First-principles data

ScO2 (No. 12) by DFT-r2SCAN -> V/N 10.5 Å^3/atom
ScTaB4 (No. 191), (10-12) slab by DFT-r2SCAN -> surface energy 2.88 J/m2
Rb3Ba4AgHf2Zr2Nb4O24 (Cmm2) by DFT-r2SCAN -> formation energy per atom -3.10 eV atom⁻¹
Tb2Hf2O7 pyrochlore by DFT-r2SCAN -> mass per unit volume 9.10 g/cm³, energy above the convex hull of competing phases 21 meV per atom
Ac5HgCI (No. 107) by DFT-r2SCAN (remark: the magnetic order is undecided) -> highest magnetic moment on any atom 0.09 Bohr magnetons, μ_0M_s 0.03 T, modulus of the electron spin polarization P(E_F) 17 %
Cs2MnO2 (No. 72) by r²SCAN+U -> formation energy per atom -1.55 eV atom⁻¹
Zr5Zn4 (I4/mmm), (101) surface by DFT-r2SCAN -> surface energy 1.92 J/m2
MnFeRu2Ga2 (No. 164), double counting: fixed, bands: r2scan, kelvin: 600 by r²SCAN+DMFT at 600 K with a fixed double counting, paramagnetic, with an assumed rate for phonons -> DMFT resistivity at 600 K 136 micro-ohm cm, DMFT Seebeck coefficient at 600 K -1 μV/K
HfTa3Fe5Sb4 (No. 160) by DFT-r2SCAN -> formation energy per atom -0.11 eV atom⁻¹
ZnGa2SiN4 (Pmn21), temperature: 300 by DFT-r2SCAN -> c-axis lattice thermal conductivity at 300 K from the Boltzmann transport equation with r2SCAN 74.42 W/mK
Ba5Pd4S (P-4m2) by DFT-r2SCAN -> net magnetization 0.00 Bohr magnetons per atom
LiHoMgWN4 (I-4) by DFT-r2SCAN -> V/N 13.7 Å^3/atom
Zn2SiS2 (No. 31) by DFT-r2SCAN -> mass per unit volume 3.76 g/cm³, energy above the convex hull of competing phases 30 meV per atom, E_coh 3.46 eV atom⁻¹
DyGa2 (P6/mmm) by DFT-r2SCAN -> electron-phonon resistivity at 300 K 29.2 micro-ohm cm
NaBiS2 (No. 15) by G0W0@r²SCAN (with r²SCAN's spin-orbit coupling added) -> computed minimum direct band gap (G0W0+SOC) 0.91 eV, computed direct QP gap minus fundamental QP gap (G_0W_0, SOC included) 0.00 eV
Cu7S3Cl4 (R3) by DFT-r2SCAN -> modulus of rigidity 16 GPa, Young's modulus 43 GPa
Fe2Zn (No. 71), (103) slab by DFT-r2SCAN -> surface energy 1.94 J/m2
BeSiN2 (No. 26) by DFT-r2SCAN -> net magnetization 0.00 Bohr magnetons per atom
CsAg3Hg2SnAs4Te2Se10 (No. 1) by r²SCAN+rVV10 -> formation energy per atom -0.27 eV atom⁻¹
Li6Mg7Ni12Ta2O27 (P-3m1), temperature: 300 by Boltzmann equation in r²SCAN+U -> mean relative phonon linewidth at 300 K (r2SCAN+U) 1.5 %
Ba3CaCe3ThAs8 (R-3m) by r²SCAN+rVV10 -> formation energy per atom -1.49 eV atom⁻¹
Os4Te3Se5 (P1) by r²SCAN+rVV10 -> mass per unit volume 11.03 g/cm³, energy above the convex hull of competing phases 37 meV per atom, E_coh 4.82 eV atom⁻¹
calcite-type LuBO3 by G0W0@r²SCAN (with r²SCAN's spin-orbit coupling added) -> computed minimum direct band gap (G0W0+SOC) 8.25 eV, computed direct QP gap minus fundamental QP gap (G_0W_0, SOC included) 0.32 eV
KSbTe2 (R-3m), (01-12) surface by r²SCAN+rVV10 -> surface energy 0.35 J/m2